Computed values

Q: What does HSE06 on r2SCAN geometries give for an O atom (bonded to 2 Ga and 1 Zn; to 1 In, 2 Ga and 1 Zn without the defect; 3.22 Å from the defect) at interstitial H (charge +1; as a hydroxyl; nearest metals In at 2.6 Å, In at 2.7 Å, Ga at 3.0 Å, Ga at 3.0 Å and Zn at 3.4 Å) in InGaZnO₄ in the amorphous state (remark: such values missed their lab check; a learned potential made the glass)?
A: The oxygen-17 quadrupolar coupling C_Q is 3.90 MHz.